Simulation summary

H interstitial near the Si(111) interface with Si3N4, 5.8 Å into Si, measured from interface 1, 2 Si bonds (q = +1), 1 Si bonds (q = -1)
functional: TASK
remark: one site in one model; the same calculation in HSE06 missed its lab check
spacing of the (q/q−1) and (q+1/q) charge transition levels, U_eff = ε(q/q−1) − ε(q+1/q), at q = 0: -0.10 eV

the reaction Si3H8* → SiH3SiH2SiH2* + H* on Si-terminated tetragonal WSi2(112) precovered with 4.0 N(CH3)2 per nm², 1.24 nm² cell
functional: RPBE//rev-vdW-DF2
remark: not checked against measurements
energy change of the surface reaction, each species adsorbed on its own: 0.02 eV